Calculated properties

gas-phase reaction CH3CH2N(CH3)CH3 → CH3CH2NCH3 + CH3; a collision-limit estimate on r2SCAN-D4//PBE0-D3(BJ) with Lindemann falloff (remark: not checked against measurements); log10 of an upper bound on the rate constant in s⁻¹ (300 °C, in 100 Pa of N2) -6.7
the gas-phase reaction Co(CO)3(NO) → Co(CO)3 + NO; a collision-limit estimate on CCSD(T)//PBE0-D3(BJ) with Lindemann falloff (remark: not checked against measurements; a large T1 diagnostic; the program warned about an electronic state); log10 of an upper bound on the rate constant in s⁻¹ (300 °C, in 100 Pa of N2) -3.6